DFT results

With MACE-MPA-0 (machine-learned potential), we obtain for MoTaGe2Si2 (C2/m) an atomic volume of 15.0 Å³ per atom.

With optB86b-vdW, we obtain for MgCN2 (R-3m) an atomic volume of 10.9 Å³ per atom.